1. C_O in the Mo(110)/a-Al2O3/Mo(110) stack, electrode plane in contact with the oxide, interface 1, first shell of 1 Al + 3 Mo, defect coverage 8.9×10¹³ cm⁻²: DFT-r2SCAN (remark: one site in one model; the defect moves or rebonds away from this site; another form of the defect shifts it differently; only its sign was checked against measurements) ΔΦe, positive for increasing effective work function 0.04 eV
2. amorphous InGaZnO4 (a-InGaZnO4), In atom (neighbours O at 2.15, 2.15, 2.28, 2.28 and 2.43 Å; nearest metal Zn at 2.98 Å; 1.89 Å from the defect) with the most spin in its sphere at an O vacancy (charge +1; the missing O was bonded to 1 In, 1 Ga and 1 Zn; nearest metals In at 1.9 Å, Zn at 2.1 Å, Ga at 2.3 Å, In at 3.0 Å and In at 3.4 Å): LAK on r2SCAN geometries (remark: not checked against measurements; a learned potential made the glass; it may ionize in a larger cell; the isotropic part lacks core polarization; this form is never the stable one in HSE06) a_iso(¹¹⁵In) 3415 MHz, ¹¹⁵In hyperfine coupling tensor principal component (smallest in magnitude) 3360 MHz, A_mid(¹¹⁵In) (hyperfine principal value of intermediate magnitude) 3365 MHz, largest-magnitude eigenvalue of the In-115 hyperfine matrix 3522 MHz
3. H/4H-SiC(0001) at a coverage of one H on every surface Si site, etch step (*C)2SiF2 + HF(g) → (*C)SiF3 + *CH (HF breaking the Si-C back bond; once the site has reacted with 1 HF), computational cell spanning 0.98 nm² in the surface plane: transition-state theory on rev-vdW-DF2//r2SCAN+rVV10 (remark: r2SCAN+rVV10 missed its lab check on barriers; on the hexagonally stacked one of this polytype's two terraces) common logarithm of the rate in s⁻¹ per empty site for crossing the barrier from the gas at 1 Torr and 25 °C -28.1, common logarithm of the rate in s⁻¹ per empty site for crossing the barrier from the gas at 1 Torr and 250 °C -15.0, common logarithm of the rate in s⁻¹ per empty site for crossing the barrier from the gas at 1 Torr and 600 °C -8.0, log10 of the rate constant in s⁻¹ for passage from the adsorbed state through the TS at 25 °C -21.9, log10 of the rate constant in s⁻¹ for passage from the adsorbed state through the TS at 250 °C -7.8
4. the reaction cyclo[CH(SiH2)CHCHCHCH]* → cyclo[CH(SiH)CHCHCHCH]* + H* on Si-terminated TaSi2(10-12): harmonic transition-state theory on RPBE//rev-vdW-DF2 log10 k_fwd (s⁻¹) at 200 °C 5.1, log10 k_fwd (s⁻¹) at 300 °C 6.6, log10 k_fwd (s⁻¹) at 400 °C 7.6, log10(k_rev/s⁻¹) at 300 °C, per site at unit coverages 5.5
5. quartz (SiO2) (P3221, #154), Zr-for-Si substitution (ZrSi), M_tot = 0 μ_B at q = 0, M_tot = 1 μ_B at q = -1: DFT-r2SCAN (remark: the same atoms are lower as another defect; such values missed their lab check) reorganization energy in charge state 0, from the optimized geometry of charge state -1 1.58 eV, HR factor, q = 0, starting at the q = -1 geometry 58, effective phonon energy ħΩ in charge state 0, along the 0/-1 configuration coordinate 22 meV, effective phonon energy ħΩ in charge state -1, along the 0/-1 configuration coordinate 26 meV, FWHM at 0 K of the luminescence from hole capture by a centre of charge -1 0.61 eV
6. adsorbate-free Ru (0001) facet, Co atom (in C6H5CoO; bonded to 6 C, and to 3 Ru of the surface) of reacted CoCp(CO)2 (split into C6H5CoO (on Ru) and CO (on Ru)), θ = 0.99 nm⁻²: r2SCAN+rVV10 (remark: other products may be lower) shortest Co–C bond length 1.79 Å, longest Co–C bond 2.09 Å, d_min(Co_ads–Ru_surf) 2.48 Å, maximum Co–Ru bond distance to the substrate 2.60 Å, vertical distance above the highest heavy atom of the adsorbate-free surface 2.0 Å
7. Cp adsorbed on Al/Sc-terminated Al3Sc(111): r2SCAN+rVV10//rev-vdW-DF2 (remark: the same calculation in rev-vdW-DF2 missed its lab check) formation energy with CH4(g) and H2(g) as reference states 5.09 eV
8. HfO2 (Pca21), interstitial K, in the lowest form on its migration path: DFT-PBEsol (remark: a rival form or path lies close; not checked against measurements) minimum eigenvalue of the elastic dipole tensor P(q = +1), electron chemical potential at the VBM (positive for a defect that expands the host) 15.0 eV, intermediate principal component of the defect elastic dipole in charge state +1, Fermi energy at the valence-band maximum, positive for a defect that expands the host 24.6 eV, P1 in the +1 charge state for EF = Ev (elastic dipole principal values ordered P1 ≥ P2 ≥ P3, positive for dilatation of the crystal) 32.1 eV
9. CF2 on fluorinated β-phase Ga2O3(010) with terminal and bridging F densities of 2.9 and 8.7 nm⁻², molecular adsorption, coverage 0.73 nm⁻²: r2SCAN+rVV10 (remark: the surface is metastable, as it has a lower form; a bond of the surface opens) minimum C-Ga distance between adsorbate C and surface Ga 2.04 Å, minimum C-F distance between adsorbate C and surface F 1.47 Å, largest change in C-F bond length on adsorption 0.020 Å
10. Al(CH3)Cl* → AlCl* + CH3* on Mo(110): harmonic transition-state theory on optB88-vdW//rev-vdW-DF2 (remark: the same calculation in rev-vdW-DF2 missed its lab check on barriers) log10(k_rev/s⁻¹) at 300 °C, per site at unit coverages 4.2
11. CH4/IrAl(110) with mixed Al/Ir termination: optB88-vdW//rev-vdW-DF2 (remark: the same calculation in rev-vdW-DF2 missed its lab check) chemisorption or physisorption energy (negative if bound) -0.16 eV
12. 5-layer stack of WS2 in AbA BcB CaC AcA CbC stacking, site letters run upward through the stack, cations lowercase and anions uppercase: DFT (LDA) (remark: not checked against measurements) E_VBM − E_vac (top side) -5.376 eV, conduction band minimum relative to the top vacuum level -4.443 eV
13. gas-phase formation of a rearranged OAc⁺ ion via e⁻ + SiF3(OAc) → SiF3 + OAc⁺ + 2e⁻: ωB97M-V//ωB97X-D3(BJ) (remark: not checked against measurements) 0 K thermochemical limit for the reaction 13.09 eV
14. the gas-phase dissociative ionization e⁻ + SiHF2 → SiHF + F⁺ + 2 e⁻: r2SCAN-D4//ωB97X-D3(BJ) (remark: not checked against measurements) 0 K thermochemical limit for the reaction 23.02 eV
15. isolated Ti adatom on Cu(111) under 1.5% biaxial tensile strain: transition-state theory on r2SCAN+rVV10 (remark: not checked against measurements; only a scale, as the barrier is under 3 kT) site-to-site jump frequency per path along the easiest direction at 25 °C 1.1e+12 s⁻¹, site-to-site jump frequency per path along the easiest direction at 100 °C 1.2e+12 s⁻¹, site-to-site jump frequency per path along the easiest direction at 250 °C 1.4e+12 s⁻¹, site-to-site jump frequency per path along the easiest direction at 400 °C 1.5e+12 s⁻¹
16. a Si dangling bond (backed by two Si and one O) near the interface of SiO2 on Si(001) (model 3), 0.8 Å into the Si from interface 2, Fermi level at the VBM of Si, against H2 molecules: HISS (remark: one site in one model; not checked against measurements) formation energy relative to the H-passivated site (q = +1) 0.45 eV, formation energy relative to the H-passivated site (q = 0) 1.14 eV, formation energy relative to the H-passivated site (q = -1) 2.86 eV
17. the aqueous cleavage of the Si-H bond of Si(GeH3)2(OH)-H (a cluster model of SiGe) by F⁻, 3 further explicit waters, etchant at 1 mol/L, associative path: ωB97M-V/C-PCM//B3LYP-D4 (remark: this method missed its lab check) G(reactant complex) − G(separated reactants) at 25 °C 21.0 kJ mol⁻¹, relative Gibbs energy of TS1 (Si-F formation, 25 °C, separated reactants taken as zero) 32.3 kJ mol⁻¹, ΔG of the first intermediate (adduct) vs. separated reactants at 25 °C 17.4 kJ mol⁻¹, second-intermediate free energy referenced to the free reactants (bond broken, entering group bonded to the centre, 25 °C) 78.3 kJ mol⁻¹, Gibbs free energy of the product complex relative to the separated reactants at 25 °C -50.5 kJ mol⁻¹
18. NbSi2 (P6222), Nb vacancy: PBEsol + dilute-defect thermodynamics with r2SCAN vibrations (remark: the same calculation in r2SCAN missed its lab check on diffusion in compounds) lg cd at thermal equilibrium, 400 °C, stoichiometric material, cd per lattice site -18.2, base-10 logarithm of the equilibrium number of defects per lattice site at 400 °C in off-stoichiometric material with 0.2 at.% excess niobium -32.0, base-10 logarithm of the equilibrium number of defects per lattice site at 400 °C in off-stoichiometric material with 0.2 at.% excess silicon -5.0
19. free-standing ZrO2 slab (parent phase: monoclinic P21/c, orientation: (010), cation layers: 5), unpassivated: PBEsol on r2SCAN+rVV10 geometries (remark: not checked against measurements; it may have no barrier to the lower form; only metastable) γ_surf (mean of both faces) 1.6 J/m2, excess energy over the monoclinic bulk crystal (space group P21/c) 551.5 meV per cation, absolute value of the vacuum-level discontinuity across the film 0.16 eV
20. corundum (Al2O3), Fe-for-Al substitution (FeAl), charge -2, spin 3/2, about C3 symmetry, nucleus: Fe with 6 O at 2.02 to 2.29 Å, part of the defect and with the most spin: PBEsol on HSE06 geometries net unpaired spin inside the atomic Voronoi polyhedron 2.776 electrons
21. amorphous In-Zn-O with In:Zn = 1:2, Zn atom (neighbours O at 1.92, 1.96 and 2.06 Å; H at 1.63 Å; nearest metal Zn at 2.91 Å; 1.63 Å from the defect) at interstitial H (charge -1; as H on metal; nearest metals Zn at 1.6 Å, Zn at 1.8 Å, Zn at 2.3 Å, Zn at 3.1 Å and In at 3.3 Å): LAK ΔSCF on r2SCAN geometries (remark: not checked against measurements; a learned potential made the glass; usually not the lowest form at this charge; includes a lasting rearrangement of the glass; without the cell's charged background, about 0.2 eV higher per unit of positive charge) zinc 2p core-level binding energy minus its mean value in the film without defects -0.11 eV
22. the reaction NiF* → Ni* + F* on Ni/Si-terminated NiSi(111): r2SCAN+rVV10//rev-vdW-DF2 (remark: this method puts whole depositions too far uphill; a bond is so stretched that an adsorbate may be little more than its pieces) reaction energy relative to isolated adsorbed species, without coadsorbate interactions -1.09 eV
23. H-terminated Ge(001)-(2×1) except at the reaction site, reaction GeCl2(g) → GeCl2* (addition to dangling bonds; the Ge atom bridges the two sites) at the two atoms of one dimer (bare Ge and bare Ge), cell cross-section 2.56 nm² parallel to the surface: r2SCAN+rVV10 (remark: not checked against measurements) reaction energy relative to the separated reactants -1.55 eV
24. zinc-blende GaP, vacancy on the P sublattice (VP), charge -2, spin 1/2, about C2 symmetry, nucleus: P with 4 Ga at 2.34 to 2.41 Å, 2.41 Å from the atom with the most spin, mean of 2 alike: PBEsol on HSE06 geometries (remark: this charge is never the stable one) net unpaired spin inside the atomic Voronoi polyhedron 0.036 electrons